Simulation summary

| Formula | Space group | System | Method | Conduction-band effective mass [mₑ] |
|---|---|---|---|---|
| MgAg2Mn2O6 | R-3 | - | r2SCAN | 1.37 |
| CoRh3Sb4P4 | P1 | fixed CoRh3As4P4 cell | PBEsol | 0.91 |
| CaAgTeF | P4/nmm | - | PBEsol | 0.21 |
| Li2BaSiO4 | I-42m | +2% biaxial strain in (100), no Poisson relaxation | r2SCAN | 0.52 |